gas-phase dissociative ionization e⁻ + NiH(acac) → NiH⁺ + acac + 2 e⁻, acac: acetylacetonato by ωB97M-V//ωB97X-D3(BJ) (remark: not checked against measurements) -> thermodynamic energy threshold E_thr at 0 K 12.03 eV